Simulation summary

Q: What does GGA-PBEsol give for CoFe$_{2}$Pd$_{3}$ in Amm2?
A: The magnetic moment per atom is 1.42 Bohr magnetons per atom.